compound; system; theory; remark; initial-state Zn 1s core-level shift (CLS) from the mean Zn binding energy in the defect-free film [eV]; initial-state zinc 1s core-electron binding energy minus that of the same atom without the defect [eV]
amorphous gallium zinc oxide with an atomic Ga:Zn ratio of 1:5; "Zn atom (with a share of the trapped electrons; neighbours O at 2.03, 2.04 and 2.08 Å; nearest metal Ga at 2.48 Å; 2.61 Å from the defect) at interstitial H (charge -1; as a hydroxyl; nearest metals Zn at 2.4 Å, Zn at 2.5 Å, Zn at 2.5 Å, Zn at 2.6 Å and Ga at 2.8 Å)"; DFT-r2SCAN; "not checked against measurements; a learned potential made the glass; metals trap two of the electrons, and in HSE06 such forms are almost never as stable as charge +1; includes a lasting rearrangement of the glass; without the cell's charged background, about 0.2 eV higher per unit of positive charge; with the core hole its sign may differ"; 0.71; 1.23